First-principles data

When rhombohedral Ti2AlCuO6 (R3) (biaxially strained by -2.25% in the (0001) plane) is calculated with rev-vdW-DF2 (remark: doubtful), the hole effective mass mh* harmonically averaged over directions is 3.626 m0.

We ran GGA-PBE on tetragonal ordered Hf0.25Zr0.75O2 (I-42m) (biaxially strained by -1.6% in the (110) plane) (remark: doubtful) and found that its hole effective mass mh* harmonically averaged over directions is 1.557 m0.